Computed values

Si: the Si(001) surface with 1 Hf, 1 N and 1 H added, and 1 Si removed, structure b46453
functional: PBEsol
relative energy (starting structure = 0): 0.09 eV